Simulation summary

formula  space group  theory  result  experiment
KSrRh4As4  P4/mmm  DFT-r2SCAN  bulk modulus B 62 GPa  -
defect chalcopyrite CdIn2Te4  I-4  G0W0 with spin-orbit coupling  calculated band gap E_g 1.60 eV  band gap = 1.15 eV (293 K, indirect, unpolarized, optical absorption)
K2SnF6 (potassium hexafluorostannate)  Fm-3m, #225  DFT-PBE  heat of formation -2.70 eV atom⁻¹  -
N2S5O4I4  C2, #5  r2SCAN+D3  theoretical density 2.95 g cm⁻³  -
K4RhO4  I4/m, #87  DFT-r2SCAN  energy required to liberate one O2 molecule 4.83 eV per molecule; relative mass loss Δm/m_0 for the first O2 release step 7.4 %  -
GdPdIn  P-62m  DFT-PBE  heat of formation -0.81 eV atom⁻¹  -
Ba2PaPuO6  Fm-3m  DFT-r2SCAN  heat of formation -3.45 eV atom⁻¹  -
Li3SbS4 (lithium thioantimonate)  I-42m, #121  r2SCAN+rVV10  magnetic moment 0.00 Bohr magnetons per atom  -